BrI3InKRb2 in Pm by PET-OMat-S (machine-learned potential) -> transverse wave speed cT in a polycrystalline solid 1.216 km/s, elastic Debye temperature θD 112.0 K